DFT results

Crystal & Space group & Functional & D_calc [g/cc] \\
\hline
Ba2FeRuO6 & Fm-3m & r2SCAN+U & 6.78 \\